BaMgMnF₇ (010) surface (space group P2₁/c, monoclinic), top layer 2 F, then BaF, from the bulk band edges by r²SCAN+U => conduction band minimum below the vacuum level 4.38 eV
Ba3Si2B6O16 (space group P-1), (011) surface, ending in half a plane of Ba over B, from the bulk band edges by hybrid DFT (HSE06) => conduction band minimum below the vacuum level -1.37 eV
Sr₃Ti₂VO₉ (100) surface (space group C2/m, monoclinic), top layer a half layer of O, then SrTi, from the bulk band edges by r²SCAN+U => conduction band minimum below the vacuum level 4.69 eV
CdC12N2H10Br2 (space group P-1), (01-1) surface, ending in H over Br, from the bulk band edges by hybrid DFT (HSE06) => conduction band minimum below the vacuum level 3.11 eV
C₃₄H₁₈O₂₀Sr₅ (001) surface (space group P1̄, triclinic), top layer 2 H, then a half layer of H, 2 C and 2 C, from the bulk band edges by r²SCAN+rVV10 => conduction band minimum below the vacuum level 1.99 eV
GdScS3 (space group Pnma), (121) surface, ending in S over 2 S, from the bulk band edges by DFT (r2SCAN) => conduction band minimum below the vacuum level 4.10 eV
Zr₂SeS₃ (201) surface (space group C2/m, monoclinic), top layer S, then S, Zr, S and Zr, from the bulk band edges by hybrid DFT (HSE06) => conduction band minimum below the vacuum level 5.52 eV
Zn₂SnGeAs₄ (110) surface (space group I4̄, tetragonal), top layer As, then ZnGe, from the bulk band edges by DFT (r2SCAN) => conduction band minimum below the vacuum level 4.65 eV